DFT results

Ni4Rh3 [I4/mmm] | r2SCAN | nearest neighbours (Ni–Ni) 2.48 Å | nearest neighbours (Ni–Rh) 2.58 Å